Calculated properties

Q: What does DFT (r2SCAN) give for N solute at the fcc Ir Σ5 (001) twist grain boundary (one solute atom per 0.74 nm²) (remark: this method missed its lab check)?
A: The segregation energy from an interstitial site in bulk Ir (negative if bound) (most stable site) is -1.57 eV.